compound, system, functional, remark, result
pristine TiN(100), "reaction [C6H5N]H* + WF6 → [C6H5N]WF5* + HF at a full inhibitor layer of aniline (bound by aniline → C6H6N* + ½ H2; 4.5 per nm²), less one molecule per cell,, 1.78 nm² cell, gas at 10 Pa", transition-state theory on rev-vdW-DF2//r²SCAN+rVV10, "not checked against measurements; from a constrained structure, not a true saddle; the adsorbed precursor is ionized, so this holds only at about one per cell; the top may be a constrained point on the way into the layer; with estimated vibrations", "log k (base 10, k in s⁻¹) for the surface reaction from the adsorbed state at 400 °C 7.1"
"methylated amorphous SiO2 (a model of SiOCH), with 2.8 Si-CH3 and 1.4 OH per nm²", "reaction O-H* + SiH(NMe2)3 → O-SiH(NMe2)2* + HNMe2 (SiH(NMe2)3 = tris(dimethylamino)silane) at a full inhibitor layer of (dimethylamino)trimethylsilane (bound by SiMe3(NMe2) + H* → SiC3H9* + C2H7N; 0.7 per nm²), 1.45 nm² cell", ωB97M-V//r²SCAN+rVV10, not checked against measurements; one patch of a glass that a learned potential made; the slab may have a lower form, "saddle-point energy relative to the isolated reactants 1.15 eV; activation barrier from the adsorbed state 1.99 eV; ΔETS = ETS(with inhibitor) − ETS(without inhibitor), best site on each surface 1.55 eV; reaction energy to the adsorbed products, relative to the separated reactants -0.71 eV; reaction energy from the separated reactants to the separated products -0.45 eV"
"Si(100)-(2×1), with one NH2 and one H on each dimer, and every NH2 on the same side of the row", "reaction Si-H* + Ru(EtCp)2 → Si-Ru(EtCp)* + EtCpH (Ru(EtCp)2 = bis(ethylcyclopentadienyl)ruthenium) at a full inhibitor layer of butanethiol (bound by BuSH + NH2* → C4H9S* + NH3; 3.4 per nm²), less one molecule per cell,, 1.18 nm² cell, gas at 10 Pa", transition-state theory on HSE06-D3(BJ)//r²SCAN+rVV10, not checked against measurements; a spectator ligand has slipped on or left its metal; an unconfirmed saddle; crowded by its periodic images; its electronic state is in doubt; the separated products may be too high; with estimated vibrations, "base-10 logarithm of the per-site net rate in s⁻¹ at 150 °C, assuming no competing reactions -21.1; base-10 logarithm of the per-site net rate in s⁻¹ at 250 °C, assuming no competing reactions -17.7; base-10 logarithm of the per-site net rate in s⁻¹ at 350 °C, assuming no competing reactions -15.3"
W(110) surface covered by half a monolayer of oxygen on triply coordinated sites in a (2×1) pattern, "reaction Ru(tmm)(CO)3 → Ru(tmm)(CO)2* + CO* (Ru(tmm)(CO)3 = tricarbonyl(trimethylenemethane)ruthenium) at a full inhibitor layer of aniline (bound by aniline → C6H6N* + ½ H2; 3.5 per nm²), 1.70 nm² cell", rev-vdW-DF2//r²SCAN+rVV10, "not checked against measurements; from a constrained structure, not a true saddle", "saddle-point energy relative to the isolated reactants 3.66 eV; activation barrier from the adsorbed state 4.03 eV; ΔETS = ETS(with inhibitor) − ETS(without inhibitor), best site on each surface 4.22 eV"
bare Cu(111) surface, "hydridodimethylaluminium adsorbed on a full inhibitor layer of butanethiol (bound by BuSH → C4H9S* + ½ H2; 6.1 per nm²), less one molecule per cell,, 1.48 nm² cell", r²SCAN+rVV10, not checked against measurements, molecular ΔE_ads (negative for binding) -1.62 eV
bare Ru(0001) surface, "reaction Hf(NMe2)4 → C8H23HfN4* + H* (by C-H scission; Hf(NMe2)4 = tetrakis(dimethylamido)hafnium) at a full inhibitor layer of phenol (bound by phenol → C6H5O* + ½ H2; 2.5 per nm²), 1.57 nm² cell", rev-vdW-DF2//r²SCAN+rVV10, not checked against measurements, "saddle-point energy relative to the isolated reactants 0.18 eV; activation barrier from the adsorbed state 0.93 eV; ΔETS = ETS(with inhibitor) − ETS(without inhibitor), best site on each surface 3.01 eV; reaction energy to the adsorbed products, relative to the separated reactants -0.62 eV"
amorphous HfO2 with 6.7 OH per nm², "tetrakis(dimethylamido)hafnium adsorbed on a full inhibitor layer of 1,2,4-triazole (bound by triazole + OH* → C2H2N3* + H2O; 4.2 per nm²), less one molecule per cell,, 1.19 nm² cell", transition-state theory on optB88-vdW//r²SCAN+rVV10, not checked against measurements; one patch of a glass that a learned potential made; with estimated vibrations, log10 k_des (k_des in s⁻¹) for desorption of the intact molecule at 150 °C 9.4; log10 k_des (k_des in s⁻¹) for desorption of the intact molecule at 250 °C 12.3
"amorphous MoO3 with an OH density of 4.1 nm⁻², as a model of native Mo oxide", "MoCl5 adsorbed on a full inhibitor layer of pyridine (bound by pyridine → C5H4N* + H*; 2.0 per nm²), less one molecule per cell,, 1.46 nm² cell", rev-vdW-DF2//r²SCAN+rVV10, not checked against measurements; its electronic state is in doubt; one patch of a glass that a learned potential made, molecular ΔE_ads (negative for binding) -1.69 eV
"a-Si3N4 (F: 4.3 nm⁻², NH: 4.3 nm⁻²)", "reaction N-H* + RuCp2 → N-Ru(C5H5)* + CpH (RuCp2 = bis(cyclopentadienyl)ruthenium), 1.16 nm² cell", r²SCAN+rVV10, one patch of a glass that a learned potential made; the slab has a lower form, transition-state Bader charge of the reacting N atom -2.04 e; transition-state Bader charge of the reacting H atom 0.34 e; transition-state Bader charge of the reacting Ru atom 0.78 e